Computed values

## CdS7Zn6 (R3m)
PET-OMat-S+D3(BJ) (machine-learned potential) results
energy of formation: -0.83 eV/atom

## CrN4V3 (R-3m)
SCAN+rVV10 results
remark: doubtful: it includes the strain energy of another functional's geometry
energy of formation: -1.18 eV/atom

## B6P5As (Cm)
LDA results
remark: doubtful: it includes the strain energy of another functional's geometry
energy of formation: -0.37 eV/atom

## MgOs2Ta (P4/mmm)
SevenNet-0 (machine-learned potential) results
remark: doubtful: it relaxed to a cell whose proportions differ from the given one's by over 8%
energy of formation: -0.25 eV/atom

## TaWCo6 (Pmm2)
r2SCAN results
remark: doubtful: it includes the strain energy of another functional's geometry
energy of formation: 0.03 eV/atom

## Al4CuRh (Cmmm)
r2SCAN results
energy of formation: -0.48 eV/atom

## Y2FeMoCSi2 (Cm)
r2SCAN+rVV10 results
energy of formation: -0.61 eV/atom

## Mn3O4Rb2 (C2/c)
PBE+U results
energy of formation: -1.79 eV/atom

## AsBOV (P4/nmm)
SCAN results
remark: doubtful: it includes the strain energy of another functional's geometry
energy of formation: -0.58 eV/atom

## Ag2BaSnZn (Imm2)
r2SCAN results
energy of formation: -0.32 eV/atom

## Al2Fe3Ge (P-3m1)
LDA results
energy of formation: -0.41 eV/atom

## Sc6Te2Zn (P-62m)
OFR2 results
remark: doubtful: it includes the strain energy of another functional's geometry
energy of formation: -0.68 eV/atom

## K3O4Rh (I4/mmm)
MACE-MPA-0 (machine-learned potential) results
energy of formation: -1.24 eV/atom

## ordered ZnGa0.5Al0.5 (C2/m)
PBEsol results
energy of formation: 0.03 eV/atom

## Ga2MnPt (P4/mmm)
PBEsol results
remark: not the ground state
energy of formation: -0.33 eV/atom

## Al6CoNi (R3m)
SevenNet-0 (machine-learned potential) results
energy of formation: -0.06 eV/atom

## WPt3 (P4/mmm)
BEEF-vdW results
energy of formation: -0.21 eV/atom

## C14H20MnN2O10 (P-1)
r2SCAN+D3(BJ) results
energy of formation: -0.62 eV/atom

## MoNbSe4 (Cmm2)
SCAN+rVV10 results
energy of formation: -0.79 eV/atom

## NbPt5Cu2 (I4/mmm)
r2SCAN results
energy of formation: -0.46 eV/atom

## HfNb2AlC2 (P63/mmc)
PBEsol results
energy of formation: -0.75 eV/atom

## Ag2CaI4 (C2/m)
vdW-DF results
energy of formation: -1.18 eV/atom

## Ag3CoNi2Pt6 (Pm)
HSE06 results
remark: doubtful: it includes the strain energy of another functional's geometry
energy of formation: -0.12 eV/atom

## NiAuPd3Ag (P-6m2)
r2SCAN results
energy of formation: 0.14 eV/atom

## InSSc2 (R3m)
PET-OMAD-S (machine-learned potential) results
energy of formation: -1.24 eV/atom

## Sr2Pd4As3Pb (P-4m2)
r2SCAN results
energy of formation: -0.76 eV/atom

## Br2Pb2Se (R-3m)
LDA results
remark: doubtful: it includes the strain energy of another functional's geometry
energy of formation: -1.04 eV/atom

## CuF6Ta (C2/m)
r2SCAN+rVV10 results
energy of formation: -2.90 eV/atom

## aluminium orthovanadate (AlVO4) (Cmcm)
BLYP results
energy of formation: -2.84 eV/atom

## C26H8Br2F14N2O4 (P-1)
LDA results
energy of formation: -0.77 eV/atom

## Fe5Sc (P6/mmm)
MACE-MPA-0 (machine-learned potential) results
energy of formation: -0.06 eV/atom

## HfPtCuIn (F-43m)
r2SCAN results
energy of formation: -0.63 eV/atom